{"formula": "K₂PaNpO₆", "sg": "Fm-3m, No. 225", "xc": "r2SCAN meta-GGA", "electron band mass [m₀]": 9.40}